According to one-shot HSE06 on r2SCAN+rVV10 orbitals and geometries, a free-standing (001) film of 6 cation layers cut from polar orthorhombic (Pca21) HfO2 (polar axis c, 1×2 cell, with 2 × (OH⁻ added on the positive face and H⁺ added on the negative face), doped with 2 La for Hf and 1 O vacancy per 52 Å² cell, dopants in the middle layers) (remark: not checked against measurements; the doped film is only metastable) has a solution energy (taking up hexagonal La2O3 and giving off monoclinic HfO2) of 0.077 eV per La.